Calculated properties

When the removal of one surface atom as GeCl(g) on initially bare Ge(100), with buckled dimers (p(2×2)), after adsorbing 0.8 HCl per nm² (1.28 nm² cell) is calculated with RPBE//r²SCAN+rVV10 (remark: not checked against measurements; an upper bound), the energy of removal at the most favourable site found, using surface ligands where any are needed is 3.41 eV. When the removal of one surface atom as H2O(g) on amorphous HfO2 with 6.7 OH per nm², after adsorbing 6.7 HF per nm² (1.20 nm² cell) is calculated with rev-vdW-DF2//r²SCAN+rVV10 (remark: not checked against measurements; a rebuilt layer, which a real surface needn't reach; an upper bound; one patch of a glass that a learned potential made), the energy of removal at the most favourable site found, using surface ligands where any are needed is 0.83 eV. We ran rev-vdW-DF2//r²SCAN+rVV10 on the removal of one surface atom as Ni(g) on nickel (111) surface, bare before adsorption, with 1.6 × 10¹⁴ S atoms/cm² adsorbed (surface unit cell of 0.62 nm²) (remark: not checked against measurements; an upper bound; its electronic state is in doubt) and found that its energy of removal at the most favourable site found, using surface ligands where any are needed is 5.80 eV. When the removal of one surface atom as H2O(g) on initially bare α-Al2O3(0001), after adsorbing 2.9 HCl per nm² (1.37 nm² cell) is calculated with RPBE//r²SCAN+rVV10 (remark: not checked against measurements; an upper bound), the energy of removal at the most favourable site found, using surface ligands where any are needed is 1.78 eV.